{"formula": "FeCl2F", "sg": "C2", "xc": "r²SCAN+U", "magnetization M [μB/atom]": 0.00}
{"formula": "Al₄Cu₃CaO₁₂", "sg": "Im-3, No. 204", "xc": "DFT-r2SCAN", "magnetization M [μB/atom]": 0.05}
{"formula": "SnZr₂Sb₃", "sg": "P2₁/m, No. 11", "xc": "DFT-r2SCAN", "magnetization M [μB/atom]": 0.00}
{"formula": "CsH₃", "sg": "R3m, No. 160", "xc": "r²SCAN+rVV10", "magnetization M [μB/atom]": 0.00}
{"formula": "NdLiS₂", "sg": "P4/mmm, No. 123", "xc": "DFT-r2SCAN", "remark": "4f moments left out", "magnetization M [μB/atom]": 0.00}
{"formula": "Al₅MoTi₄", "sg": "P4/m, No. 83", "xc": "DFT-r2SCAN", "magnetization M [μB/atom]": 0.00}
{"formula": "Cr₄K₃S₈", "sg": "R-3m, No. 166", "xc": "DFT-r2SCAN", "magnetization M [μB/atom]": 0.73}
{"formula": "Li3Y3ZrO8", "sg": "C222", "xc": "DFT-HSE06", "magnetization M [μB/atom]": 0.00}
{"formula": "cubic MoBaO₃", "xc": "DFT-PBE", "magnetization M [μB/atom]": 0.00}
{"formula": "ZrSiB", "sg": "Cmcm, No. 63", "xc": "DFT-r2SCAN", "magnetization M [μB/atom]": 0.00}
{"formula": "KHPOF₅", "sg": "P2₁, No. 4", "xc": "r²SCAN+rVV10", "magnetization M [μB/atom]": 0.00}
{"formula": "ZnCdCa", "sg": "P-6m2, No. 187", "xc": "DFT-r2SCAN", "magnetization M [μB/atom]": 0.00}
{"formula": "MnZrSb", "sg": "F-43m, No. 216", "xc": "DFT-r2SCAN", "magnetization M [μB/atom]": 0.66}
{"formula": "PI₄Br", "sg": "P-43m, No. 215", "xc": "rev-vdW-DF2", "magnetization M [μB/atom]": 0.00}
{"formula": "beta-Y₂Si₂O₇", "sg": "C2/m, No. 12", "xc": "DFT-PBE", "magnetization M [μB/atom]": 0.00}
{"formula": "BeMnAlO4", "sg": "Pnma", "xc": "r²SCAN+U", "magnetization M [μB/atom]": 0.00}